DFT results

Formula	Symmetry	Case	Method	E_surf [J m-2]
B20 RuGe	P213	(001) surface, 9.7 Å film	SevenNet-0 (machine-learned potential)	1.18